{"formula": "monoclinic NaCa3Gd4Ti3Ta4NbO28", "sg": "P2/m", "case": "(111) surface", "xc": "r²SCAN", "surface energy γ [J/m²]": 1.41}
{"formula": "tetragonal Pb2TiO4", "sg": "P42/mbc", "case": "(111) surface", "xc": "r²SCAN", "surface energy γ [J/m²]": 0.51}
{"formula": "Bi2Br5Cl", "sg": "Pm", "case": "(22-1) surface", "xc": "r²SCAN+rVV10", "remark": "perhaps lowered by a distortion", "surface energy γ [J/m²]": 0.25}
{"formula": "rhombohedral K3Ba2P", "sg": "R-3m", "case": "(0001) surface", "xc": "r²SCAN", "surface energy γ [J/m²]": 0.11}
{"formula": "α-tungsten monoboride", "sg": "I41/amd", "case": "(110) surface", "xc": "r²SCAN", "surface energy γ [J/m²]": 2.49}
{"formula": "pyrochlore lead pyrotantalate", "sg": "Fd-3m", "case": "(311) surface", "xc": "r²SCAN", "surface energy γ [J/m²]": 0.70}
{"formula": "LiCrN2", "sg": "I-42d", "case": "(112) surface", "xc": "r²SCAN", "surface energy γ [J/m²]": 1.17}
{"formula": "Li2In3Sn3", "sg": "Imm2", "case": "(101) surface", "xc": "r²SCAN", "surface energy γ [J/m²]": 0.53}
{"formula": "Cd2InAsS2", "sg": "Cmc21", "case": "(100) surface", "xc": "r²SCAN", "surface energy γ [J/m²]": 0.36}
{"formula": "rhombohedral Ti2WRe5", "sg": "R-3m", "case": "(01-12) surface", "xc": "r²SCAN", "surface energy γ [J/m²]": 3.52}
{"formula": "orthorhombic stannous sulfide (SnS)", "sg": "Ama2", "case": "(010) surface", "xc": "r²SCAN+rVV10", "surface energy γ [J/m²]": 0.24}
{"formula": "monoclinic CsGeH3", "sg": "P21/m", "case": "(11-1) surface", "xc": "r²SCAN+rVV10", "surface energy γ [J/m²]": 0.18}
{"formula": "Sc8C3P4", "sg": "R-3m", "case": "(01-12) surface", "xc": "r²SCAN", "surface energy γ [J/m²]": 0.90}
{"formula": "monoclinic GaAlF4", "sg": "Cc", "case": "(100) surface", "xc": "r²SCAN", "surface energy γ [J/m²]": 0.47}
{"formula": "tetragonal Bi2ZrTiO7", "sg": "P41", "case": "(112) surface", "xc": "r²SCAN", "surface energy γ [J/m²]": 0.82}
{"formula": "tetragonal silicon monophosphide (SiP)", "sg": "P42/m", "case": "(110) surface", "xc": "r²SCAN", "surface energy γ [J/m²]": 0.65}
{"formula": "tetragonal dizinc titanate", "case": "(110) surface", "xc": "r²SCAN", "surface energy γ [J/m²]": 1.07}
{"formula": "K2BiNbO6", "sg": "Fm-3m", "case": "(210) surface", "xc": "r²SCAN", "surface energy γ [J/m²]": 0.72}
{"formula": "hexagonal NaSnP", "sg": "P63mc", "case": "(10-12) surface", "xc": "r²SCAN+rVV10", "remark": "may be polar", "surface energy γ [J/m²]": 0.76}
{"formula": "monoclinic silicon(IV) sulfide (SiS2)", "sg": "P21/c", "case": "(100) surface", "xc": "r²SCAN+rVV10", "surface energy γ [J/m²]": 0.12}
{"formula": "PbSb2Te4", "sg": "R-3m", "case": "(0001) surface", "xc": "r²SCAN+rVV10", "surface energy γ [J/m²]": 0.16}
{"formula": "rhombohedral CsTl3Sn4S6", "sg": "R3", "case": "(10-10) surface", "xc": "r²SCAN+rVV10", "remark": "perhaps lowered by a distortion", "surface energy γ [J/m²]": 0.22}
{"formula": "hexagonal Zr2NbCdB4", "sg": "P-6m2", "case": "(0001) surface", "xc": "r²SCAN", "surface energy γ [J/m²]": 1.39}
{"formula": "monoclinic Re4Os4Ge13", "sg": "C2/c", "case": "(001) surface", "xc": "r²SCAN", "remark": "may be polar", "surface energy γ [J/m²]": 1.54}
{"formula": "orthorhombic Tl2SmCl5", "sg": "Pnma", "case": "(101) surface", "xc": "r²SCAN+rVV10", "surface energy γ [J/m²]": 0.27}
{"formula": "rhombohedral Na3Ti4O8", "sg": "R-3m", "case": "(0001) surface", "xc": "r²SCAN", "surface energy γ [J/m²]": 0.65}
{"formula": "tetragonal Ti2W3Mo5Re4", "sg": "P4/mmm", "case": "(112) surface", "xc": "PBEsol", "surface energy γ [J/m²]": 3.46}
{"formula": "monoclinic MgAlSiP3", "sg": "Cm", "case": "(312) surface", "xc": "r²SCAN", "surface energy γ [J/m²]": 0.92}
{"formula": "monoclinic argentic oxide (AgO)", "sg": "C2/c", "case": "(11-1) surface", "xc": "PBEsol", "surface energy γ [J/m²]": 0.75}
{"formula": "RbRaYWO6", "sg": "F-43m", "case": "(100) surface", "xc": "r²SCAN", "surface energy γ [J/m²]": 1.04}
{"formula": "monoclinic Sr3CaY2MgSn5O18", "sg": "P21/m", "case": "(100) surface", "xc": "r²SCAN", "surface energy γ [J/m²]": 1.22}
{"formula": "tetragonal TaNbGeSi3", "sg": "P4mm", "case": "(110) surface", "xc": "r²SCAN", "surface energy γ [J/m²]": 1.99}